amorphous oxide of In and Ga in the atomic ratio 2:1, O atom (bonded to 3 In and 1 Ga; 2.58 Å from the defect) at an O vacancy holding one H (charge +1; as H on metal; the missing O was bonded to 2 In and 1 Ga; nearest metals Ga at 1.9 Å, In at 2.1 Å, In at 2.4 Å, Ga at 3.0 Å and In at 3.1 Å) by HSE06 on r²SCAN geometries (remark: such values missed their lab check; a learned potential made the glass) -> NQCC C_Q for ¹⁷O 1.81 MHz
amorphous In-Ga oxide (In:Ga = 3:1), O atom (bonded to 4 In at 2.06 to 2.24 Å), defect-free, quenched sample 7 by LAK on r²SCAN geometries (remark: such values missed their lab check; a learned potential made the glass) -> NQCC C_Q for ¹⁷O -1.98 MHz
amorphous In-Ga-Zn-O (In:Ga:Zn = 3:1:1), O atom (bonded to 2 In and 2 Ga; 3.38 Å from the defect) at an O vacancy with one H 3.6 Å away (charge -1; as H on metal; the missing O was bonded to 3 In; the metals nearest to the vacant site are Ga at 1.7 Å, In at 1.7 Å, In at 2.3 Å, In at 3.1 Å and In at 3.1 Å) by LAK on r²SCAN geometries (remark: such values missed their lab check; a learned potential made the glass; it may ionize in a larger cell; metals trap two of the electrons, and in HSE06 such forms are almost never as stable as charge +1; the sign means little, as η is near 1) -> NQCC C_Q for ¹⁷O -2.95 MHz
amorphous In-Ga-Zn-O (In:Ga:Zn = 2:3:1), O atom (bonded to 2 In and 1 Ga; 2.31 Å from the defect) at an O vacancy with one H 2.5 Å away (charge -1; as H on metal; the missing O was bonded to 2 In, 1 Ga and 1 Zn; the metals nearest to the vacant site are In at 1.6 Å, Ga at 1.7 Å, Zn at 2.3 Å, In at 2.6 Å and In at 3.5 Å) by LAK on r²SCAN geometries (remark: such values missed their lab check; a learned potential made the glass; metals trap two of the electrons, and in HSE06 such forms are almost never as stable as charge +1) -> NQCC C_Q for ¹⁷O 4.72 MHz
amorphous oxide of In and Zn in the atomic ratio 5:1, O atom (bonded to 3 In and 1 Zn; 2.61 Å from the defect) at an O vacancy (charge +2; the missing O was bonded to 2 In and 1 Zn; nearest metals Zn at 2.1 Å, In at 2.5 Å, In at 2.5 Å, Zn at 2.6 Å and In at 3.4 Å) by r²SCAN (remark: such values missed their lab check; a learned potential made the glass) -> NQCC C_Q for ¹⁷O 1.89 MHz, quadrupole asymmetry parameter η 0.40
amorphous In-Ga-Zn-O (In:Ga:Zn = 2:1:2), O atom (bonded to 3 In and 1 Zn; to 2 In and 1 Zn without the defect; 2.72 Å from the defect) at an O vacancy (charge +2; the missing O was bonded to 3 In; nearest metals In at 2.3 Å, In at 2.4 Å, In at 2.5 Å, Zn at 3.2 Å and In at 3.4 Å) by HSE06 on r²SCAN geometries (remark: such values missed their lab check; a learned potential made the glass; includes a lasting rearrangement of the glass) -> NQCC C_Q for ¹⁷O 3.24 MHz
Ga2O3 (amorphous), O atom (bonded to 3 Ga; 2.94 Å from the defect) at an O vacancy holding two H (charge +2; as one H on metal and a hydroxyl; the missing O was bonded to 3 Ga; nearest metals Ga at 1.8 Å, Ga at 1.9 Å, Ga at 2.3 Å, Ga at 3.0 Å and Ga at 3.7 Å) by r²SCAN (remark: such values missed their lab check; a learned potential made the glass) -> NQCC C_Q for ¹⁷O 6.16 MHz, quadrupole asymmetry parameter η 0.51
amorphous In-Ga-Zn-O (In:Ga:Zn = 2:1:3), O atom (bonded to 1 Ga and 3 Zn; 3.51 Å from the defect) at interstitial H (charge -1; as H on metal; nearest metals Zn at 1.5 Å, Zn at 1.8 Å, Zn at 1.9 Å, Zn at 2.9 Å and Zn at 3.4 Å) by LAK on r²SCAN geometries (remark: such values missed their lab check; a learned potential made the glass; usually not the lowest form at this charge; includes a lasting rearrangement of the glass) -> NQCC C_Q for ¹⁷O -2.52 MHz
amorphous oxide of In and Ga in the atomic ratio 1:5, O atom (bonded to 1 In and 2 Ga at 1.85 to 2.25 Å), defect-free, quenched sample 4 by r²SCAN with semicore states (remark: such values missed their lab check; a learned potential made the glass) -> NQCC C_Q for ¹⁷O 3.63 MHz
amorphous In-Ga-Zn oxide (In:Ga:Zn = 2:1:1), O atom (bonded to 1 In and 3 Ga; 3.03 Å from the defect) at an O vacancy with one H 2.1 Å away (charge -1; as H on metal; the missing O was bonded to 2 Ga and 1 Zn; the metals nearest to the vacant site are Ga at 1.6 Å, Zn at 1.9 Å, Ga at 1.9 Å, Ga at 2.7 Å and Zn at 3.4 Å) by LAK on r²SCAN geometries (remark: such values missed their lab check; a learned potential made the glass; it may ionize in a larger cell; metals trap two of the electrons, and in HSE06 such forms are almost never as stable as charge +1) -> NQCC C_Q for ¹⁷O -1.62 MHz
amorphous oxide of Ga and Zn in the atomic ratio 1:5, O atom (bonded to 1 Ga and 2 Zn; 3.11 Å from the defect) at interstitial H (charge +1; as a hydroxyl; nearest metals Zn at 2.4 Å, Zn at 2.5 Å, Zn at 2.5 Å, Zn at 2.6 Å and Zn at 2.6 Å) by r²SCAN (remark: such values missed their lab check; a learned potential made the glass) -> NQCC C_Q for ¹⁷O 5.97 MHz, quadrupole asymmetry parameter η 0.43
amorphous oxide of In and Ga in the atomic ratio 1:2, O atom (bonded to 3 In and 1 Ga; 3.28 Å from the defect) at an O vacancy (charge 0; the missing O was bonded to 1 In and 2 Ga; nearest metals Ga at 1.5 Å, In at 1.9 Å, Ga at 2.4 Å, In at 3.2 Å and Ga at 3.6 Å) by LAK on r²SCAN geometries (remark: such values missed their lab check; a learned potential made the glass) -> NQCC C_Q for ¹⁷O 2.72 MHz
amorphous oxide of Ga and Zn in the atomic ratio 5:1, O atom (bonded to 3 Ga; 3.71 Å from the defect) at interstitial H (charge -1; as a hydroxyl; nearest metals Zn at 2.2 Å, Ga at 2.6 Å, Ga at 2.7 Å, Ga at 2.8 Å and Ga at 2.9 Å) by r²SCAN (remark: such values missed their lab check; a learned potential made the glass; metals trap two of the electrons; includes a lasting rearrangement of the glass) -> NQCC C_Q for ¹⁷O 4.11 MHz, quadrupole asymmetry parameter η 0.75
amorphous oxide of In and Zn in the atomic ratio 1:3, O atom (bonded to 1 In and 3 Zn; 3.25 Å from the defect) (the lower in coupling of 2 such) at an O vacancy holding one H (charge +1; as H on metal; the missing O was bonded to 1 In and 3 Zn; nearest metals Zn at 2.0 Å, Zn at 2.1 Å, In at 2.4 Å, Zn at 2.8 Å and Zn at 3.4 Å) by LAK on r²SCAN geometries (remark: such values missed their lab check; a learned potential made the glass) -> NQCC C_Q for ¹⁷O -1.91 MHz
amorphous In-Ga-Zn oxide (In:Ga:Zn = 1:3:2), O atom (neighbours Zn at 1.89 Å (which has 3 O), Zn at 1.96 Å (4 O), Zn at 2.00 Å (4 O), Zn at 2.10 Å (4 O); 2.46 Å from the defect) at an O vacancy (charge +2; the missing O was bonded to 1 In, 1 Ga and 2 Zn; nearest metals Ga at 1.9 Å, Zn at 2.3 Å, Zn at 2.3 Å, In at 2.8 Å and Zn at 3.4 Å) by HSE06 on r²SCAN geometries (remark: such values missed their lab check; a learned potential made the glass) -> NQCC C_Q for ¹⁷O 3.63 MHz, quadrupole asymmetry parameter η 0.38
amorphous oxide of Ga and Zn in the atomic ratio 2:1, O atom (bonded to 2 Ga and 1 Zn; 3.21 Å from the defect) at an O vacancy (charge 0; the missing O was bonded to 3 Ga; nearest metals Ga at 1.3 Å, Ga at 1.8 Å, Ga at 2.9 Å, Zn at 3.4 Å and Ga at 3.5 Å) by LAK on r²SCAN geometries (remark: such values missed their lab check; a learned potential made the glass; includes a lasting rearrangement of the glass) -> NQCC C_Q for ¹⁷O 5.24 MHz
amorphous In-Ga-Zn-O (In:Ga:Zn = 1:4:1), O atom (neighbours Ga at 1.91 Å (which has 5 O), Zn at 2.12 Å (4 O), In at 2.12 Å (5 O), In at 2.37 Å (6 O); 2.41 Å from the defect) at an O vacancy (charge +2; the missing O was bonded to 2 Ga and 1 Zn; nearest metals Ga at 1.9 Å, Zn at 2.1 Å, Ga at 2.6 Å, Ga at 3.4 Å and Ga at 3.4 Å) by LAK on r²SCAN geometries (remark: such values missed their lab check; a learned potential made the glass; includes a lasting rearrangement of the glass) -> NQCC C_Q for ¹⁷O 2.32 MHz, quadrupole asymmetry parameter η 0.50
InGaZnO4 (amorphous), O atom (neighbours In at 2.06 Å (which has 4 O), In at 2.07 Å (4 O), In at 2.17 Å (6 O); 2.48 Å from the defect) at an O vacancy (charge +2; the missing O was bonded to 3 In; nearest metals In at 2.1 Å, In at 2.2 Å, In at 2.4 Å, Ga at 3.2 Å and In at 3.3 Å) by LAK on r²SCAN geometries (remark: such values missed their lab check; a learned potential made the glass) -> NQCC C_Q for ¹⁷O 6.43 MHz, quadrupole asymmetry parameter η 0.23
amorphous In-Ga-Zn oxide (In:Ga:Zn = 1:1:2), O atom (bonded to 2 Ga and 1 Zn; 3.54 Å from the defect) at an O vacancy with one H 2.2 Å away (charge -1; as H on metal; the missing O was bonded to 2 Ga and 1 Zn; the metals nearest to the vacant site are Ga at 1.6 Å, Zn at 1.7 Å, Ga at 2.7 Å, Zn at 3.1 Å and Zn at 3.2 Å) by LAK on r²SCAN geometries (remark: such values missed their lab check; a learned potential made the glass; metals trap two of the electrons, and in HSE06 such forms are almost never as stable as charge +1; includes a lasting rearrangement of the glass) -> NQCC C_Q for ¹⁷O 4.80 MHz
amorphous oxide of In and Zn in the atomic ratio 1:1, O atom (bonded to 2 In and 2 Zn; 3.67 Å from the defect) at interstitial H (charge -1; as H on metal; nearest metals Zn at 1.6 Å, Zn at 1.7 Å, In at 3.3 Å, Zn at 3.5 Å and In at 3.6 Å) by HSE06 on r²SCAN geometries (remark: such values missed their lab check; a learned potential made the glass; usually not the lowest form at this charge) -> NQCC C_Q for ¹⁷O -1.46 MHz
amorphous Ga-Zn oxide (Ga:Zn = 1:1), O atom (bonded to 1 Ga and 3 Zn; to 1 Ga and 2 Zn without the defect; 2.71 Å from the defect) at interstitial H (charge +1; as a hydroxyl; nearest metals Ga at 2.3 Å, Zn at 2.4 Å, Zn at 2.5 Å, Ga at 2.7 Å and Ga at 2.8 Å) by r²SCAN (remark: such values missed their lab check; a learned potential made the glass) -> NQCC C_Q for ¹⁷O -3.74 MHz, quadrupole asymmetry parameter η 0.83
amorphous In-Ga-Zn-O (In:Ga:Zn = 10:1:1), O atom (bonded to 1 In, 1 Ga and 1 Zn; 3.98 Å from the defect) at an O vacancy (charge +2; the missing O was bonded to 3 In and 1 Zn; nearest metals In at 2.0 Å, Zn at 2.2 Å, In at 2.2 Å, In at 2.9 Å and Zn at 3.1 Å) by LAK on r²SCAN geometries (remark: such values missed their lab check; a learned potential made the glass; includes a lasting rearrangement of the glass) -> NQCC C_Q for ¹⁷O 4.38 MHz
amorphous oxide of In and Zn in the atomic ratio 1:5, O atom (bonded to 3 Zn; to 1 In and 3 Zn without the defect; 1.69 Å from the defect) at interstitial H (charge -1; as a hydroxyl; nearest metals Zn at 2.5 Å, Zn at 2.6 Å, Zn at 2.6 Å, Zn at 2.7 Å and In at 2.7 Å) by LAK on r²SCAN geometries (remark: such values missed their lab check; a learned potential made the glass; it may ionize in a larger cell; metals trap two of the electrons, and in HSE06 such forms are almost never as stable as charge +1; includes a lasting rearrangement of the glass) -> NQCC C_Q for ¹⁷O 2.34 MHz
amorphous In-Ga-Zn-O (In:Ga:Zn = 1:2:1), O atom (bonded to 1 In, 1 Ga and 2 Zn; 3.00 Å from the defect) at an O vacancy (charge 0; the missing O was bonded to 2 In and 1 Ga; nearest metals Zn at 1.5 Å, Ga at 1.8 Å, In at 2.2 Å, In at 2.4 Å and In at 3.7 Å) by LAK on r²SCAN geometries (remark: such values missed their lab check; a learned potential made the glass) -> NQCC C_Q for ¹⁷O 2.98 MHz